Calculated properties

With GW (G0W0 from HSE06), we obtain for AgCuHgSnS4 (space group I-4) a calculated Eg^dir of 0.97 eV.

With r2SCAN + spin-orbit coupling, we obtain for CoNi3Ga4 (space group No. 139) a MCA constant of -0.014 MJ/m³ and a magnetic anisotropy energy (MAE) of -0.0082 meV per magnetic atom.